pristine hexagonal La2O3(0001), O atom (bonded to H and C, and to La of the surface; donating an H bond to O) of intact adsorbed MeOH, θ = 0.83 nm⁻²
functional: r2SCAN ΔSCF on r2SCAN+rVV10 geometries
remark: not checked against measurements; at best metastable, as a reacted form is lower
initial-state part of the O 1s shift (relative to O bonded to H and C in gaseous MeOH): -0.04 eV

hydroxylated monoclinic HfO2 (001) facet with 7.6 μ-OH groups per nm², O atom (bonded to O and Hf of the surface; accepting an H bond from O) of adsorbed atomic O, θ = 0.95 nm⁻²
functional: r2SCAN ΔSCF on r2SCAN+rVV10 geometries
remark: its lab check passed, but had no case like this
initial-state O 1s chemical shift referenced to the substrate signal: 0.99 eV